1. PtSSe, sheet: DFT (PBEsol) (remark: doubtful) E<sub>vac</sub> − E<sub>CBM</sub> 4.31 eV
2. Sc<sub>4</sub>RuCu<sub>2</sub>Ga in R-3m, Sn substitutional on Ga, 1 in 4: optB86b-vdW (remark: doubtful: it includes the strain energy of another functional's geometry) substitution energy 0.02 eV
3. Ni<sub>2</sub>B<sub>2</sub>ClF<sub>9</sub> in P1, middle pair: HISS (remark: not the ground state) computed largest energy gap near the Fermi level 5.720 eV, computed occupied-unoccupied gap 5.720 eV, total spin moment m<sub>s</sub> of the cell 8 μB, largest local magnetic moment (spin contribution) 1.821 μB
4. MnPd3Al4 in P4/mmm: DFT (PBEsol) elastic tensor component C<sub>13</sub> 141.6 GPa, elastic tensor component C<sub>33</sub> 193.6 GPa, elastic tensor component C<sub>44</sub> 99.28 GPa, largest local magnetic moment (spin contribution) 1.445 μB, Hill-averaged Poisson ratio 0.328, longitudinal sound velocity v<sub>l</sub> (polycrystalline) 5.842 km s⁻¹